Crystal  Space group  Case  Functional  Remark  Result
VFe  Pm-3m, #221  -1% (001) biaxial strain  DFT (PBEsol)  -  density 7.800 g/cc; nearest-neighbor distance averaged over all atoms 2.454 Å; shortest Fe–neighbor distance in the first coordination shell 2.454 Å; longest center-to-vertex distance in the Fe coordination polyhedron 2.454 Å; lattice strain Δd/d0 of the (001) planes 1.446 %
CaF2-type nickel disilicide  -  -1.5% [001] uniaxial strain  DFT-LDA  -  DOS near EF (about ±0.2 eV) 0.290 states/eV per atom; average band velocity magnitude at EF 6.523 10⁵ m/s; strain-induced change in total energy 0.708 meV per atom; uniaxial tensile stress (negative in compression) -1.429 GPa
Na4FeF7  F-43m, #216  -  PBE+U  -  cell length a 9.409 Å
Ga3AlP4  Cm, #8  biaxially strained by +3% in the (001) plane, cell otherwise fixed  DFT (PBE)  -  calculated VBM–CBM gap 1.1 eV
Y2GaN3  Cm, #8  -  DFT (PBEsol)  -  volume per atom 15 Å^3/atom
Sn3HgSe4  R-3m, #166  -  LAK  doubtful: it includes the strain energy of another functional's geometry  formation energy -0.2 eV/atom
Ta2VC2  R-3m, #166  -  DFT-LDA  -  total density of states (TDOS) at EF 0.339 states/eV per atom
NbWAsP3  Cm, #8  under 16 GPa pressure  r2SCAN+rVV10  -  DOS near EF (about ±0.2 eV) 0.339 states/eV per atom
GeBi3SbTe7  P3m1, #156  -1.5% (0001) biaxial strain  rev-vdW-DF2  -  lattice strain Δd/d0 of the (0001) planes 1.703 %
Cs4SnS4  P-43m, #215  -0.75% [110] uniaxial strain  HSE06@PBE  -  calculated minimum direct band gap 3.208 eV
HfTi3N4  P4/mmm, #123  +0.5% (001) biaxial strain  GFN1-xTB (tight binding)  -  strain-induced change in total energy 0.753 meV per atom; mean in-plane normal stress in the tension-positive convention 2.228 GPa
columbium  -  biaxially strained by +2% in the (001) plane, cell otherwise fixed  WC  -  DOS near EF (about ±0.2 eV) 1.557 states/eV per atom; average band velocity magnitude at EF 5.445 10⁵ m/s
Sr2ZrPbO6  P4/mmm, #123  -  r2SCAN meta-GGA  -  volume per atom 15 Å^3/atom
In2SbAs  P-4m2, #115  -  DFT (PBEsol)  -  elastic tensor component C44 29.33 GPa; Voigt-Reuss-Hill Poisson ratio ν_VRH 0.300; Vickers hardness (empirical model) 3.385 GPa; isotropic aggregate VP 3.726 km s⁻¹; vt (polycrystal) 1.993 km s⁻¹; elastic Debye temperature θD 210.2 K
Al4P2AsSb  Pmm2  +1.5% uniaxial strain along [100]  DFT (PBE)  -  longest center-to-vertex distance in the Al coordination polyhedron 2.641 Å; strain averaged over the two transverse directions -0.369 %
InAlN2  P3m1, #156  -  DFT (PBEsol)  -  volume per atom 13 Å^3/atom